{"compound": "ScNi4Ag", "space_group": "F-43m", "method": "r2SCAN with spin–orbit coupling", "orbital moments (spins along a, Sc) [μB]": -0.002, "orbital moments (spins along a, Ni) [μB]": 0.033}
{"compound": "Mg3Ni2Ag", "space_group": "No. 123", "method": "DFT (r2SCAN)", "interband ε2 (0.5 eV)": 101, "interband ε2 (0.75 eV)": 51, "interband ε2 (1 eV)": 24, "interband ε2 (1.25 eV)": 16, "interband ε2 (1.5 eV)": 13, "interband ε2 (2 eV)": 12}
{"compound": "KCu2IBr2", "space_group": "P21/m", "method": "r2SCAN+rVV10", "electrons per atom (filled shells, Br 4p)": 5.6, "band centre from the valence band top (filled shells, Br 4p) [eV]": -2.95}
{"compound": "SrAu6Zn", "space_group": "P4/mmm", "method": "DFT (r2SCAN)", "quadrupole coupling size (Zn) [MHz]": 7.43, "highest NQR line (Zn) [MHz]": 2.23}
{"compound": "γ-TiCu", "space_group": "P4/nmm", "method": "DFT (r2SCAN)", "resistivity times mean free path along worst axis [×10⁻¹⁶ Ω m²]": 16.1}
{"compound": "K4ThPu3S8", "space_group": "No. 166", "method": "r2SCAN+rVV10", "nearest neighbours (Th–S) [Å]": 2.80, "nearest neighbours (Pu–S) [Å]": 2.83, "nearest neighbours (K–S) [Å]": 3.19}
{"compound": "NiRuGe2", "space_group": "No. 26", "method": "DFT (r2SCAN)", "electrons per atom (filled shells, Ni 3d)": 8.9, "band centre from the Fermi level (filled shells, Ni 3d) [eV]": -2.04, "electrons per atom (filled shells, Ru 4d)": 7.5, "band centre from the Fermi level (filled shells, Ru 4d) [eV]": -2.37, "electrons per atom (filled shells, Ge 4s)": 1.4, "band centre from the Fermi level (filled shells, Ge 4s) [eV]": -8.88}
{"compound": "CeYbAl2O6", "space_group": "No. 44", "method": "r2SCAN+U", "nearest neighbours (Al–O) [Å]": 1.88, "nearest neighbours (Yb–O) [Å]": 2.28, "nearest neighbours (Ce–O) [Å]": 2.29}
{"compound": "K2CoBr2Cl4", "space_group": "No. 12", "method": "r2SCAN+U+rVV10", "nearest neighbours (Co–Cl) [Å]": 2.27, "nearest neighbours (Co–Br) [Å]": 2.45, "nearest neighbours (K–Cl) [Å]": 3.39}
{"compound": "Ti2GeSi3", "space_group": "No. 59", "method": "DFT (r2SCAN)", "mean Bader basin volume (Ti) [Å³]": 10.0, "mean Bader basin volume (Ge) [Å³]": 18.5, "mean Bader basin volume (Si) [Å³]": 16.5}
{"compound": "NiPt5Cu6", "space_group": "Immm", "method": "DFT (r2SCAN)", "formation energy [eV per atom]": -0.12}
{"compound": "AgSnSe", "space_group": "P21/c", "method": "r2SCAN+rVV10", "electrons per atom (filled shells, Se 4p)": 4.6, "band centre from the Fermi level (filled shells, Se 4p) [eV]": -3.54}
{"compound": "Zr4NSe5", "space_group": "No. 12", "method": "DFT (r2SCAN)", "unscreened plasma energy of free electrons [eV]": 2.23, "least unscreened plasma energy over polarisations [eV]": 0.98, "lowest plasmon [eV]": 19.39, "sunlight absorbed by an opaque piece [%]": 59, "daylight through a 10 nm film [%]": 29, "width of hyperbolic range [eV]": 0.44}
{"compound": "Tl3ThF7", "space_group": "No. 8", "method": "r2SCAN shifted to the HSE06 gap", "refractive index at long wavelengths": 1.73, "electronic permittivity": 2.99, "refractive index at 589 nm": 1.76, "birefringence at long wavelengths": 0.042, "birefringence at 589 nm": 0.050, "Abbe number": 32}
{"compound": "Ga8O5(BO4)(BO3)3", "space_group": "No. 8", "method": "DFT (r2SCAN)", "calculated least direct gap [eV]": 3.60, "lab value": "Ga8O5(BO4)(BO3)3 (C2/m): band gap = 4.46 eV (powder, sol-gel synthesis)"}
{"compound": "BaCu2Si2", "space_group": "No. 139", "method": "DFT (r2SCAN)", "resistivity times mean free path along worst axis [×10⁻¹⁶ Ω m²]": 13.9}
{"compound": "Rb2BaCd2Se4", "space_group": "No. 12", "method": "r2SCAN with spin–orbit coupling", "valence spin splitting [meV]": 0.00, "valence spin splitting coefficient α [eV Å]": 0.00, "conduction spin splitting [meV]": 0.00, "conduction spin splitting coefficient α [eV Å]": 0.00}
{"compound": "Mg3HgBr8", "space_group": "R-3m", "method": "r2SCAN+rVV10", "mean electron effective mass [electron masses]": 0.38}
{"compound": "SrCaLaSbO6", "space_group": "Pc", "method": "DFT (r2SCAN)", "elastic constant (C11) [GPa]": 219, "elastic constant (C12) [GPa]": 105, "elastic constant (C13) [GPa]": 86.7, "elastic constant (C22) [GPa]": 208, "elastic constant (C23) [GPa]": 77.9, "elastic constant (C33) [GPa]": 223}
{"compound": "Ca3N2", "space_group": "Pbcn", "method": "r2SCAN with spin–orbit coupling", "r2SCAN gap with the coupling [eV]": 1.80, "lab value": "Ca3N2 (α, anti-bixbyite, Ia-3): band gap = 1.55 eV"}
{"compound": "Rb2InWF6", "space_group": "No. 225", "method": "hybrid DFT (HSE06)", "sizes of the largest moments within atomic spheres (W) [μB]": 1.49}
{"compound": "Sr2YNi2GaO7", "space_group": "Ima2", "method": "r2SCAN+U shifted to the HSE06 gap", "refractive index at long wavelengths": 1.94, "electronic permittivity": 3.78, "refractive index at 589 nm": 1.99, "birefringence at long wavelengths": 0.013, "birefringence at 589 nm": 0.019, "Abbe number": 27}
{"compound": "V6FeAl", "space_group": "No. 200", "method": "DFT (r2SCAN)", "site moments (V) [μB]": 0.29, "site moments (Fe) [μB]": -1.81}
{"compound": "Y4Au3Ga", "space_group": "No. 25", "method": "DFT (r2SCAN)", "unscreened plasma energy of free electrons [eV]": 2.99, "least unscreened plasma energy over polarisations [eV]": 1.67, "lowest plasmon [eV]": 12.79, "plasmonic quality −ε1/ε2 at 633 nm": 0.40, "sunlight absorbed by an opaque piece [%]": 41, "daylight through a 10 nm film [%]": 36}